Calculated properties

Neutral zinc on the gallium site in YZnGa2 (#123) (32-atom supercell, elemental reference states) was studied in DFT-PBEsol, where its formation enthalpy equals 0.5 eV.
Within BEEF-vdW, a neutral vacant selenium site (next to 4 Pd) in Pd5CuSe8 (#119) (28-atom supercell, elemental reference states) (remark: doubtful: it includes the strain energy of another functional's geometry) is found to have a formation enthalpy of 1.0 eV.
A neutral hydrogen interstitial in Ca3Sb2S4Te2 (#12) (33-atom supercell, elemental reference states) was studied in r²SCAN+D3(BJ), where its formation enthalpy equals 1.7 eV.
Within DFT-PBEsol, neutral tellurium on the tin site (next to 5 Se and 1 Te) in Sn3Ge3Se5Te (#1) (36-atom supercell, elemental reference states) (remark: doubtful) is found to have a formation enthalpy of 1.4 eV.
Within DFT (r2SCAN), neutral bismuth on the silver site in AgZnBi (#12) (24-atom supercell, elemental reference states) (remark: doubtful: it includes the strain energy of another functional's geometry) is found to have a formation enthalpy of 1.4 eV.
A neutral niobium self-interstitial in Nb5Ga2Sb (#140) (32-atom supercell, elemental reference states) was studied in r²SCAN+SOC (remark: doubtful: it includes the strain energy of another functional's geometry), where its formation enthalpy equals 5.0 eV.
Within hybrid DFT (HSE06), a neutral Ge-on-Ti antisite in Hf3Ti3Ge2Si (P31m) (27-atom cell, from the pure elements) (remark: doubtful: it includes the strain energy of another functional's geometry) is found to have a formation enthalpy of 1.5 eV.
Within hybrid DFT (HSE06), a neutral Rh vacancy (site 2 of 3) in La2Rh4AuAs3 (P-4m2) (30-atom cell, from the pure elements) (remark: doubtful: it includes the strain energy of another functional's geometry) is found to have a formation enthalpy of 1.7 eV.
Within PET-MAD-S 1.6 (machine-learned potential), a neutral vacant tellurium site (site 2 of 4) in Cd3Hg3S2Te4 (#6) (24-atom supercell, elemental reference states) is found to have a formation enthalpy of 1.6 eV.
Within SevenNet-l3i5 (machine-learned potential), neutral tin on the sulfur site (site 3 of 3) in Zr2Sn2S3Se5 (#156) (36-atom supercell, elemental reference states) (remark: doubtful: it includes the strain energy of another functional's geometry) is found to have a formation enthalpy of 2.8 eV.
Within MACE-MPA-0 (machine-learned potential), a neutral vacant tungsten site in V3WAl2C2 (#156) (32-atom supercell, elemental reference states) is found to have a formation enthalpy of 2.8 eV.
Within BEEF-vdW, a neutral vacant molybdenum site in MoCr4 (#87) (25-atom cell, Mo-rich growth conditions) (remark: doubtful: it includes the strain energy of another functional's geometry) is found to have a formation enthalpy of 2.7 eV.